Simulation summary

clean TiN(100) slab versus an a-Si3N4 slab with mixed termination (4.3 NH2 + 4.3 NH per nm²), initial uptake of TiI4 with no inhibitor, precursor partial pressure 10 Pa by transition-state theory on rev-vdW-DF2//r2SCAN+rVV10 (no better than guessing on published processes) (remark: this method missed its lab check on sticking probabilities; first steps on ideal surfaces, not a film's selectivity; one patch of a glass that a learned potential made; the slab has a lower form; this approach missed its lab check on selectivity; uptake on TiN(100) may be too high) => log₁₀ of the uptake selectivity ratio, TiN(100) over Si3N4, at 250 °C 1.5, log₁₀ of the uptake selectivity ratio, TiN(100) over Si3N4, at 400 °C 2.6, log₁₀ of the uptake selectivity ratio, TiN(100) over Si3N4, at 550 °C 3.3